Computed values

With SevenNet-0 (machine-learned potential), we obtain for an ultrathin sheet of SnGeNBr (remark: doubtful: it relaxed to a cell whose proportions differ from the given one's by over 8%) an E_mix (reference: Sn2NBr and Ge2NBr sheets of the same type) of 31.99 meV atom⁻¹.